Compound; Space group; System; measured; Theory; Remark; Result
CdPbO3; #148; same cell size and shape as CdSnO3; -; r²SCAN; -; "mean nearest-neighbor separation 2.112 Å; Pb-site bond length averaged over the 6 nearest neighbours 2.152 Å"
MgO; R-3m; -; MgO (phase not stated): band gap 7.8 eV (bulk value, approximate); DD-r2SCANH; -; calculated bandgap energy 7.81 eV
AcSeCl; #216; -; -; r²SCAN; -; mean atomic volume 31.6 Å³/atom
ScNb2Mn3; #123; under an applied pressure of 8 GPa; -; LDA; doubtful: the result may owe much to the strain of another method's geometry; "N(E) within ~0.2 eV of E_F 1.102 states/eV per atom; spin polarisation in the vicinity of the Fermi level -14.28 %; largest local magnetic moment (spin contribution) 0.309 μB"
NaAlSnPbO6; #146; -; -; HSE06; -; "mass density 6.729 g/cc; mean nearest-neighbor separation 1.985 Å; lattice constant a 5.277 Å; unit-cell parameter c 14.49 Å; mean nearest-neighbour (NN) distance of lead for a coordination number of 6 2.186 Å; mean nearest-neighbour (NN) distance of tin for a coordination number of 6 2.071 Å"
Cu2Ga2STe3; #5; under biaxial strain of +1% in the (001) plane; -; HSE06; without LO-TO splitting; highest phonon wavenumber at q = 0 (without LO–TO splitting) 303 1/cm
YSc2In2N5; Cm; -; -; r²SCAN; -; ΔH_f -1.21 eV atom⁻¹
Ti2NiSi; #123; same cell size and shape as V2NiSi; -; PBEsol; -; net spin moment 0.00 μB/atom
Nb2Ag; #12; -; -; r2SCAN+SOC; -; N(E) within ~0.4 eV of E_F 0.656 states/eV per atom
Cd3Al3Sb3SO2; Cm; -; -; MACE-MPA-0 (machine-learned potential); -; "Hill-averaged shear modulus G_H 12.53 GPa; aggregate Young's modulus Y (VRH) 34.52 GPa; highest phonon frequency at q = 0 for the cell used in the calculation 651.4 1/cm; formation energy referenced to the R3m phases of CdAlSbS and CdAlSbO 6.328 meV per atom; Hill-averaged Poisson ratio 0.378; aggregate compressional wave velocity V_P 3.637 km/s"
Pt4Si3Ge5; P-43m; -; -; r²SCAN; -; ΔH_f -0.31 eV atom⁻¹
Cu2Sc2SO3; #8; -; -; r²SCAN; -; softest optical mode frequency at q = 0 (negative if unstable) 73.72 1/cm
AgIn; P4/nmm; -; -; PBEsol; -; out-of-plane (c-axis) ρλ product 9.678 10⁻¹⁶ Ω m²
Ba2Ca2As2O; #139; -; -; r²SCAN; -; calculated bandgap energy 0.84 eV
Mg4Te3O; #215; -; -; TM; -; calculated bandgap energy 0.28 eV
NbRu5Al4; P4/mmm; -; -; r²SCAN; -; "mass density 8.468 g/cc; mean nearest-neighbor separation 2.603 Å; lattice constant a 3.045 Å; unit-cell parameter c 14.94 Å; Nb-site bond length averaged over the 14 nearest neighbours 2.832 Å"
Sr3CaS2O2; #123; -; -; r²SCAN; -; "directionally averaged hole effective mass (harmonic mean) 0.892 m₀; highest phonon frequency at q = 0 for the cell used in the calculation 328.8 1/cm"
Ga2GeS; #122; -; -; PBEsol; -; "Hill-averaged shear modulus G_H 34.63 GPa; aggregate Young's modulus Y (VRH) 87.58 GPa; elastic modulus C11 91.14 GPa; elastic modulus C12 50.05 GPa; elastic modulus C13 45.02 GPa"
ordered PbS0.8Te0.2; #166; (11-20) in-plane biaxial strain of +2%, no out-of-plane cell relaxation; -; HSE06; without LO-TO splitting; highest phonon wavenumber at q = 0 (without LO–TO splitting) 222 1/cm
Mn2FeZn; #123; -; -; PBEsol; -; "N(E) within ~0.2 eV of E_F 0.792 states/eV per atom; average electron speed at the Fermi level 2.568 10⁵ m/s; spin polarisation in the vicinity of the Fermi level 31.89 %; Hill-averaged shear modulus G_H 74.30 GPa; aggregate Young's modulus Y (VRH) 196.8 GPa; elastic modulus C11 317.6 GPa"
NbIr3Si4; #146; -; -; HSE06; -; "N(E) within ~0.2 eV of E_F 0.143 states/eV per atom; Hill-averaged shear modulus G_H 79.89 GPa; aggregate Young's modulus Y (VRH) 207.1 GPa; elastic modulus C11 300.9 GPa; elastic modulus C12 108.7 GPa; elastic modulus C13 113.7 GPa"
RbNbO3; #99; same cell size and shape as KNbO3; -; sX-LDA; -; calculated lowest direct bandgap 3.618 eV
CuGaSeS; #9; -; -; HSE06; -; ΔH_f -0.68 eV atom⁻¹
Ba3MgO4; #221; -; -; PBEsol; doubtful: the cell and its end members may not have kept one structure; formation energy referenced to the Fm-3m phases of MgO and BaO 352.5 meV per atom